Simulation summary

[SevenNet-l3i5+D3(BJ) (machine-learned potential)] orthorhombic MgSc2SnO6 [Imm2, no. 44]: average volume per atom = 12.0 Å3/atom
[DFT-PBEsol] rhombohedral MgScAlO4 [R3m, no. 160]: average volume per atom = 10.8 Å3/atom